DFT results

crystal & space group & theory & calculated optical absorption onset relative to E$_{g}$ [eV] & threshold energy for direct absorption of 10 per micrometer [eV] & direct absorption coefficient at 589 nm [per μm] & ideal solar cell efficiency for a 0.5 μm thick absorber with direct absorption only [%] \\
\hline
ICl$_{2}$ & P1, No. 1 & r2SCAN+rVV10 shifted to the HSE06 gap & 0.04 & 2.94 & 0.00 & 8.0 \\
Bi$_{3}$CeK$_{4}$S$_{8}$ & R$\bar{3}$m & r2SCAN+rVV10 shifted to the HSE06 gap & 0.17 & 4.73 & 0.00 & 7.2 \\
LiHgNpO$_{5}$ & C2/c, No. 15 & r2SCAN shifted to the HSE06 gap + SOC & 0.05 & 3.14 & 0.00 & 15.0 \\
K$_{2}$GeAs$_{2}$ & Ibam, No. 72 & r2SCAN+rVV10 shifted to the HSE06 gap & 0.31 & 2.38 & 3.9 & 22.4 \\
KLiRuBr$_{6}$ & P312, No. 149 & r2SCAN+rVV10 shifted to the HSE06 gap & 0.01 & 2.49 & 0.78 & 25.9 \\
ZnAs$_{2}$ & I4$_{1}$22, No. 98 & r2SCAN shifted to the HSE06 gap & 0.54 & 2.24 & 5.7 & 18.1 \\
Eu$_{2}$ZnNiO$_{6}$ & P2$_{1}$/c, No. 14 & r2SCAN+U shifted to the HSE06 gap & 0.37 & 2.93 & 0.00 & 6.4 \\
C$_{16}$H$_{15}$N$_{3}$O$_{3}$S & P-1, No. 2 & r2SCAN+rVV10 shifted to the HSE06 gap & 0.13 & 2.94 & 0.00 & 6.2 \\
Rb3YSc2Te6 & C2/m & r2SCAN+rVV10 shifted to the HSE06 gap & 0.72 & 2.56 & 0.00 & 8.8 \\
CsRb$_{2}$AlSb$_{2}$ & Ibam, No. 72 & r2SCAN+rVV10 shifted to the HSE06 gap & 0.33 & 1.93 & 17 & 23.4 \\
Y$_{6}$RhBr$_{10}$ & P-1, No. 2 & r2SCAN+rVV10 shifted to the HSE06 gap & 0.10 & 1.52 & 13 & 11.5 \\
CsRb2AlAs2 & Ibam & r2SCAN+rVV10 shifted to the HSE06 gap & 0.40 & 2.02 & 11 & 21.2 \\
Li$_{2}$PdNpO$_{6}$ & R3, No. 146 & r2SCAN shifted to the HSE06 gap & 0.68 & 3.34 & 0.00 & 3.9 \\
HgZnSe2 & Pmn21 & r2SCAN+rVV10 shifted to the HSE06 gap & 0.09 & 2.50 & 7.6 & 25.2 \\
BiAl2Se4 & P4/nnc & r2SCAN shifted to the HSE06 gap + SOC & 0.07 & 2.33 & 0.00 & 17.9 \\
ordered PbTe$_{0.75}$S$_{0.25}$ & P4/mmm, No. 123 & r2SCAN+rVV10 shifted to the HSE06 gap & 0.54 & 1.64 & 50 & 12.1 \\